Simulation summary

compound  space group  system  theory  remark  result
CoNi2  I41/amd  (001) surface, 5.2 Å film  DFT (PBEsol)  -  electronic density of states near the Fermi level (within about 0.2 eV) 1.668 states/eV per atom; maximum local spin moment 1.924 Bohr magnetons
orthorhombic Pd6AuIn5  Immm  -  r2SCAN meta-GGA  -  a-axis lattice constant 4.561 angstrom; length of lattice vector b 6.603 angstrom; unit-cell edge length c 13.76 angstrom; mass density 11.29 g/cc; average nearest-neighbor distance 2.780 angstrom; shortest interatomic distance d_min 2.761 angstrom
monoclinic Na2GaF5  C2/m  -  DFT (PBEsol)  doubtful: it relaxed to a cell whose proportions differ from the given one's by over 8%  volume 13 Å^3/atom
tetragonal NbRu2Cu  P4/mmm  neutral Ru monovacancy, cell size N_atoms = 32  HSEsol  -  electronic density of states near the Fermi level (within about 0.4 eV) 0.616 states/eV per atom